Calculated properties

At the r²SCAN+rVV10//rev-vdW-DF2 level, the reaction (Cp)* → cyclo[CCHCHCHCH]* + H* on Si-terminated C49-TiSi2(021) (axes a < c < b) (remark: the same calculation in rev-vdW-DF2 missed its lab check) shows an activation barrier from the adsorbed reactant of 0.94 eV.